Computed values

the aqueous cleavage of the Si-O bond of Si(OH)3-OGe(OH)3 (a cluster model of SiGe's oxide) by H2PO4⁻, 3 further explicit waters, etchant at 1 mol/L, associative path / r2SCAN-D4/SMD//B3LYP-D4 (remark: this method missed its lab check; the change with temperature is unreliable) / log₁₀(k$_{TST}$/s⁻¹) per bond (80 °C, [etchant] = 1 M) 4.2 / log₁₀(k$_{TST}$/s⁻¹) per bond (160 °C, [etchant] = 1 M) 4.4
[Ti(H$_2$PO$_4$)(H$_3$PO$_4$)(OH)(H$_2$O)$_3$]2+ in water, octahedral, singlet, ligand bound by 2 phosphoryl O, protonated at phosphoryl O ×5; ligand, in any protonation state: phosphate / B3LYP-D4/C-PCM with no outer waters / d$_{min}$(Ti–Ophosphoryl) 1.878 Å / longest Ti–O(phosphoryl) distance 1.928 Å / d(Ti–OH) 1.750 Å / shortest bond distance between titanium and an aqua ligand 2.059 Å / longest Ti–O(aqua) distance 2.154 Å
amorphous WO3, reaction W-O + H2 → W-H + H-O of one molecule with one W-O bond, at one 2.02 Å bond picked as typical, with the attacked W bonded to 5 O, and the leaving O to 2 W at an angle of 170° to the bond / PBE0-D3(BJ) on r2SCAN+rVV10 geometries (remark: a learned potential made the glass; its cells are open ones, with large voids) / calculated gamma-point energy gap of the simulation cell before exposure to the molecule 4.34 eV / calculated supercell band gap at Γ with the unreacted molecule nearby 4.34 eV
H-covered Si(110) with one adatom bound to each topmost Si, etch step (*Si)(*SiH)SiH2 → the surface without it + SiH2(g) (SiH2 leaving; once the site has reacted with 1 H2), cell area 1.25 nm² / HSE06-D3(BJ)//r2SCAN+rVV10 with a ωB97M-V cluster correction (remark: r2SCAN+rVV10 missed its lab check on barriers; no saddle was found) / forward barrier height ΔE‡ 3.24 eV
bare C54-phase TiSi$_2$(001), C atom (in CH3AlCl2; bonded to 3 H and Al, and to Ti of the surface) of reacted AlMeCl2 (inserted into a surface bond), areal coverage of 0.64 per square nanometer / r2SCAN ΔSCF on r2SCAN+rVV10 geometries (remark: not checked against measurements; the thin slab distorts; the surface is metastable, as it has a lower form; other products may be lower) / core-level C 1s binding-energy shift (relative to C bonded to 3 H and Al in gaseous AlMeCl2, after adding the adsorbate-free surface's work function) -2.57 eV / initial-state part of the C 1s shift (relative to C bonded to 3 H and Al in gaseous AlMeCl2, after adding the adsorbate-free surface's work function) 0.18 eV / final-state (screening) part of the C 1s shift (relative to C bonded to 3 H and Al in gaseous AlMeCl2, after adding the adsorbate-free surface's work function) -2.75 eV
Si–O cleavage by H$_3$PO$_4$ at SiF$_2$-O in the SiF$_2$O(SiH$_2$O) ring (strained-SiO$_2$ cluster model, aqueous), plus 3 explicit H2O, etchant conc. 1 M, proceeding associatively / PBE0-D3(BJ)/SMD//B3LYP-D4 (remark: this method missed its lab check) / Gibbs free energy of activation ΔG‡ at 25 °C for the greatest climb from the reactants or any previously reached minimum 51.6 kJ/mol / log₁₀(k$_{TST}$/s⁻¹) per bond (25 °C, [etchant] = 1 M) 3.8
Ta$_2$C (P$\bar{3}$m1, No. 164), interstitial F atom (F$_\text{i}$), HF and H$_2$ partial pressures of 1 bar each, compound formation neglected / RPBE on rescaled r2SCAN geometries (remark: not checked against measurements) / common logarithm of the equilibrium F-to-host atom ratio in solid solution at 100 °C -37.3 / common logarithm of the equilibrium F-to-host atom ratio in solid solution at 400 °C -23.0 / common logarithm of the equilibrium F-to-host atom ratio in solid solution at 800 °C -16.4
AlN (F$\bar{4}$3m, No. 216), substitutional Sb on the Al site at the (111) intrinsic stacking fault, charge state 0, relative to its bulk site / HSE06 on r2SCAN geometries (VASP) (remark: not checked against measurements) / site energy at 0.3 Å from the fault center toward the cation face (hexagonal stacking) 0.449 eV / relative energy of the site in a hexagonally stacked layer 2.2 Å from the fault centre towards the anion-terminated face 0.151 eV / site energy at 4.7 Å from the fault center toward the anion face (cubic stacking) 0.014 eV
hydroxylated monoclinic ZrO$_2$($\bar{1}$11) surface (4.5 bridging OH/nm²), Ta atom (in C10H31N5Ta; bonded to 5 N, and to O of the surface) of reacted Ta(NMe2)5 (turned into C10H31N5Ta (with H from the slab, on O)), areal coverage of 0.75 per square nanometer / HSE06 ΔSCF on r2SCAN+rVV10 geometries (remark: its lab check passed, but had no case like this; its calibration, in a metal, may not carry over; other products may be lower; less sure for a transition metal in a compound) / BE(Ta 4f7/2) relative to E$_{vac}$ of the surface prior to adsorption (single-line experimental calibration) 29.50 eV
o-ZrO$_2$ (Pca2_1) anion-codoped with N (3.12% of the anion sites) and H (3.12% of the anion sites), Zr$_{32}$O$_{60}$N$_2$H$_2$ cell at zero stress, coherent polarization reversal in which polar layers become spacers and vice versa / PBEsol (remark: the same calculation in r2SCAN+rVV10 missed its lab check; real films switch at far lower fields) / intrinsic coercive field from the maximum slope of the switching path, forward 9.7 MV/cm / intrinsic coercive field from the maximum slope of the switching path, backward 4.5 MV/cm
bulk ZnF2 (P42/mnm), etch reaction ZnF2(s) + 2 iPrOH(g) → Zn(OiPr)2(g) + 2 HF(g) / rev-vdW-DF2//r2SCAN+rVV10 (remark: only r2SCAN+rVV10 has a lab check's verdict) / total reaction energy per atom removed 2.75 eV
amorphous GaZnO_x (Ga/Zn = 2/1), Ga atom (bonded to 4 O at 1.82 to 1.86 Å) (the higher in coupling of 2 such), pristine, quenched model 3 / r2SCAN (remark: such values missed their lab check; a learned potential made the glass) / ⁷¹Ga quadrupolar coupling constant C_Q 10.9 MHz / η$_Q$ 0.52